DFT-r2SCAN run on Al5 Li1 S4 Se4 (P-42m) finished: reciprocal of the direction-averaged inverse hole effective mass = 1.427 m_0
DFT (LDA) run on S1 Sb4 Se5, 2D form finished: reciprocal of the direction-averaged inverse hole effective mass = 0.591 m_0
r2SCAN+D3(BJ) run on Al1 As2 In4 P3 (I-4m2) finished: reciprocal of the direction-averaged inverse hole effective mass = 0.173 m_0
DFT-r2SCAN run on Cl6 Rb1 V1 (Imm2) (remark: doubtful) finished: reciprocal of the direction-averaged inverse hole effective mass = 1.711 m_0
rVV10 run on tin dichloride (SnCl2) (C2/m), 2D form, 1-layer-thick film finished: reciprocal of the direction-averaged inverse hole effective mass = 2.556 m_0
rev-vdW-DF2 run on S2 Sc2 Se1 (Immm) finished: reciprocal of the direction-averaged inverse hole effective mass = 0.329 m_0
DFT-r2SCAN run on Ag1 Cd1 Cu1 S2 Si1 Te2 (C2) finished: reciprocal of the direction-averaged inverse hole effective mass = 0.516 m_0, E_mix (ref. Cu2CdSiS2Te2 and Ag2CdSiS2Te2, both Fmm2) = -1.562 meV/atom
DFT-PBEsol run on O4 Pt1 Ti1 (I4_1md) finished: reciprocal of the direction-averaged inverse hole effective mass = 1.371 m_0, G_VRH = 80.86 GPa, VRH Young's modulus = 218.4 GPa, c11 = 460.1 GPa, c12 = 35.20 GPa